AgAuInNi [F222] was studied in DFT-PBEsol, where its density of states N(E) averaged over approximately E_F ± 0.4 eV equals 0.520 states/eV per atom, its highest Γ-point phonon frequency of the simulation cell equals 193.3 1/cm and its AuAg2In–AuNi2In mixing energy (I-4m2 endmembers as reference) equals 62.41 meV atom⁻¹.
CrSe2 [Pa-3] was studied in r2SCAN+rVV10, where its density of states N(E) averaged over approximately E_F ± 0.4 eV equals 0.353 states/eV per atom, its spin polarization near the Fermi level equals 36.35 % and its highest spin magnetic moment among all atomic sites equals 2.805 μ_B.
InSiSr2 [C2] was studied in DFT-r2SCAN, where its density of states N(E) averaged over approximately E_F ± 0.4 eV equals 0.372 states/eV per atom.
Within r2SCAN+SOC, Cd2RhZn3 [P4/mmm] is found to have a density of states N(E) averaged over approximately E_F ± 0.4 eV of 0.309 states/eV per atom.
Within DFT (LDA), Ge7Pb3Si4 [R3m] (constrained to the Sn3Si4Ge7 lattice) is found to have a density of states N(E) averaged over approximately E_F ± 0.4 eV of 0.128 states/eV per atom.
Within MGGAC, Cr8GaMg [P-1] is found to have a density of states N(E) averaged over approximately E_F ± 0.4 eV of 0.729 states/eV per atom.
Within LDA (VWN), SSi3Te2Y6 [C2/m] is found to have a density of states N(E) averaged over approximately E_F ± 0.4 eV of 0.326 states/eV per atom.
Within DFT-PBEsol, ordered Hf0.5Zr0.5Pb2 [P-1] is found to have a density of states N(E) averaged over approximately E_F ± 0.4 eV of 0.457 states/eV per atom, a highest Γ-point phonon frequency of the simulation cell of 157.4 1/cm and a ZrPb2–HfPb2 mixing energy (Cmcm endmembers as reference) of 0.016 meV atom⁻¹.
Within MS0, Al9CuMoW [P312] is found to have a density of states N(E) averaged over approximately E_F ± 0.4 eV of 0.449 states/eV per atom.
LuPPd [Amm2] was studied in DFT-PBEsol, where its density of states N(E) averaged over approximately E_F ± 0.4 eV equals 0.373 states/eV per atom and its highest Γ-point phonon frequency of the simulation cell equals 366.9 1/cm.
Hg2Sr [Cmmm] was studied in DFT-PBEsol (remark: doubtful: the cell's symmetry or starting geometry may have kept it from a lower structure), where its density of states N(E) averaged over approximately E_F ± 0.4 eV equals 0.596 states/eV per atom and its highest Γ-point phonon frequency of the simulation cell equals 132.7 1/cm.
Within r2SCAN+rVV10, B4TiV [P6/mmm] (2:2 superlattice) is found to have a density of states N(E) averaged over approximately E_F ± 0.4 eV of 0.272 states/eV per atom.
Within BEEF-vdW, NbAu2 [P6/mmm] is found to have a density of states N(E) averaged over approximately E_F ± 0.4 eV of 0.410 states/eV per atom.
SnZr3STe7 [P3m1] (-2.4% biaxial strain in the (0001) plane) was studied in DFT (LDA), where its density of states N(E) averaged over approximately E_F ± 0.4 eV equals 0.398 states/eV per atom.
Within DFT-PBEsol, AuRh3 [Pm-3m] is found to have a density of states N(E) averaged over approximately E_F ± 0.4 eV of 1.683 states/eV per atom, a spin polarization near the Fermi level of -2.24 %, a VRH shear modulus G of 98.58 GPa, a polycrystalline Young's modulus (Hill) of 262.0 GPa, a highest Γ-point phonon frequency of the simulation cell of 216.4 1/cm and a highest spin magnetic moment among all atomic sites of 0.109 μ_B.
Ba3In4N4Sr [I4mm] was studied in DFT-HSE06, where its density of states N(E) averaged over approximately E_F ± 0.4 eV equals 0.170 states/eV per atom and its SrInN–BaInN mixing energy (P4/nmm endmembers as reference) equals 13.91 meV atom⁻¹.
Within DFT-PBEsol, BaGaSi [P4/nmm] is found to have a density of states N(E) averaged over approximately E_F ± 0.4 eV of 0.496 states/eV per atom and a highest Γ-point phonon frequency of the simulation cell of 268.3 1/cm.
Within LAK, CuPt4 [I4/m] is found to have a density of states N(E) averaged over approximately E_F ± 0.4 eV of 1.021 states/eV per atom.
Within DFT-HSE06, HfPd2Si4Ta3 [Cm] is found to have a density of states N(E) averaged over approximately E_F ± 0.4 eV of 0.248 states/eV per atom and a Hf2PdSi2–Ta2PdSi2 mixing energy (Immm endmembers as reference) of -10.53 meV atom⁻¹.
Within DFT-r2SCAN, Ga2LaMgNi2 [C2/m] is found to have a density of states N(E) averaged over approximately E_F ± 0.4 eV of 0.578 states/eV per atom.
Within r2SCAN+SOC, AsHfNZr [R3m] is found to have a density of states N(E) averaged over approximately E_F ± 0.4 eV of 0.111 states/eV per atom.
GeRu2Zr [P4/mmm] was studied in r2SCAN+D3(BJ), where its density of states N(E) averaged over approximately E_F ± 0.4 eV equals 0.206 states/eV per atom.
ordered LaZn0.5Cd1.5 [P-6m2] was studied in DFT-r2SCAN, where its density of states N(E) averaged over approximately E_F ± 0.4 eV equals 0.759 states/eV per atom, its highest Γ-point phonon frequency of the simulation cell equals 145.3 1/cm and its LaCd2–LaZn2 mixing energy (P6/mmm endmembers as reference) equals 21.51 meV atom⁻¹.
Within r2SCAN+SOC, Mo10TaTi [P-1] is found to have a density of states N(E) averaged over approximately E_F ± 0.4 eV of 0.510 states/eV per atom and a TiMo5–TaMo5 mixing energy (C2/m endmembers as reference) of -1.922 meV atom⁻¹.
CoMo2NiTi8 [I4/mmm] was studied in DFT (LDA), where its density of states N(E) averaged over approximately E_F ± 0.4 eV equals 1.417 states/eV per atom.
CrPtRh2 [C2/m] was studied in GAM (remark: doubtful), where its density of states N(E) averaged over approximately E_F ± 0.4 eV equals 1.333 states/eV per atom, its spin polarization near the Fermi level equals 34.71 % and its highest spin magnetic moment among all atomic sites equals 2.884 μ_B.
Y6BiO12 [R-3] (-4.5% biaxial strain in the (11-20) plane) was studied in vdW-DF3-opt1, where its density of states N(E) averaged over approximately E_F ± 0.4 eV equals 0.499 states/eV per atom, its energy difference ΔE with respect to the unstrained lattice equals 45.14 meV atom⁻¹ and its average in-plane stress (σ_xx + σ_yy)/2 (tensile > 0) equals -11.91 GPa.
PdPtSn6Sr2 [Amm2] was studied in HISS, where its density of states N(E) averaged over approximately E_F ± 0.4 eV equals 0.274 states/eV per atom and its SrPdSn3–SrPtSn3 mixing energy (I4mm endmembers as reference) equals 3.155 meV atom⁻¹.
O12Pb2Y5 [C2/m] was studied in DFT-r2SCAN, where its density of states N(E) averaged over approximately E_F ± 0.4 eV equals 0.718 states/eV per atom.
GeHfMo [Pnma] was studied in r2SCAN+SOC, where its density of states N(E) averaged over approximately E_F ± 0.4 eV equals 0.409 states/eV per atom.
Al8NiRh3 [Pm-3m] was studied in DFT (LDA), where its density of states N(E) averaged over approximately E_F ± 0.4 eV equals 0.445 states/eV per atom.
Within SOGGA, PtTi4Zn [Cmmm] is found to have a density of states N(E) averaged over approximately E_F ± 0.4 eV of 0.861 states/eV per atom and a Ti2Pt–Ti2Zn mixing energy (I4/mmm endmembers as reference) of 6.136 meV atom⁻¹.